Simulation summary

At the mBJ level, KBa₂BiO (P4/mmm) (in the KBa₂SbO lattice) shows a calculated smallest direct gap of 0.783 eV.
According to EAM (force field), W₂Co₃Al (Cmmm) ((001) biaxial strain, ε = -3.6%) (remark: doubtful: it relaxed to a cell whose proportions differ from the given one's by over 8%; without LO-TO splitting) has a highest zone-center phonon frequency of 322 cm-1.
According to HISS+SOC, Mg₄SnSe₂Te₃ (R3m) ((0001) biaxial strain, ε = +1%) has a calculated smallest direct gap of 1.654 eV, an energy relative to the unstrained cell of 1.600 meV/atom and a mean in-plane stress, positive in tension of 1.010 GPa.
According to HISS, CdCu2SiSe4 (I-42m) has a calculated band gap of 2.09 eV.
At the DFT-PBEsol level, LaScPS (R3m) (remark: without LO-TO splitting) shows a highest zone-center phonon frequency of 319 cm-1.
According to GFN1-xTB (tight binding), PtS (P4₂/m) (-4.5% uniaxial deformation along [110]) (remark: without LO-TO splitting) has a highest zone-center phonon frequency of 373 cm-1.
At the DFT (LDA) level, Ni₅Ag (P4/mmm) shows a net magnetic moment of 0.46 μB/atom.
According to PET-MAD-S 1.6 (machine-learned potential), PtAg₂Zn₃ (P4/mmm) (remark: without LO-TO splitting) has a highest zone-center phonon frequency of 192 cm-1.
At the DFT (LDA) level, TiTaNbAl (F-43m) (remark: without LO-TO splitting) shows a highest zone-center phonon frequency of 313 cm-1.
At the r2SCAN+D3(BJ) level, HfSeS (P3m1) (3/3 superlattice) shows a density of 6.784 g/cm³, a mean distance to the nearest neighbour of 2.591 Å, a lattice constant a of 3.683 Å, a lattice constant c of 18.10 Å, a mean distance from S to its 3 nearest neighbours of 2.544 Å and a mean distance from Se to its 3 nearest neighbours of 2.653 Å.
According to HSE12s, Sc₃CoAl₃Sn₂ (P-62m) has a calculated band gap of 0.00 eV.
According to DFT-r2SCAN, defect zinc-blende Si₃P₄ has a hole mass (harmonic mean over directions) of 0.314 m_e, a shear modulus (Hill average) of 62.62 GPa, a Young's modulus (Hill average) of 148.8 GPa, an elastic constant C11 of 139.4 GPa and an elastic constant C12 of 49.52 GPa.
According to DFT-PBEsol, tetragonal SrHfO₃ ((100) biaxial strain, ε = +4.5%) has a calculated band gap of 3.43 eV. When unstrained SrHfO3 (cubic perovskite, Pm-3m) is measured, the band gap is 6.1 eV.
At the rVV10 level, ScGeSbTe4 (R3m) shows a density of states within about 0.2 eV of the Fermi level of 0.094 states/eV per atom, a shear modulus (Hill average) of 21.02 GPa, a Young's modulus (Hill average) of 52.56 GPa, an elastic constant C11 of 70.48 GPa, an elastic constant C12 of 21.40 GPa and an elastic constant C13 of 22.99 GPa.
According to rMS-RPBEl, CsKRbBiF₆ (R3) has a volume of 24.2 Å³/atom.
At the DFT-PBEsol level, CaHe2TiF6 (Fm-3m) shows a volume of 14.0 Å³/atom.